1. M-phase (P21/c) HfO2 (001) film with 6 layers of metal ions and vacuum on both sides, Nb,N co-doped 2×1 cell, 1 Nb on Hf and 1 N on O per 53 Å² cell, bare, dopants in the second cation layer: r2SCAN+rVV10 (remark: not checked against measurements) E_sol(Nb), monoclinic NbON consumed, monoclinic HfO2 released 0.467 eV per Nb, dopant-induced shift in the vacuum-level step ΔE_vac (dopant side minus far side) -0.15 eV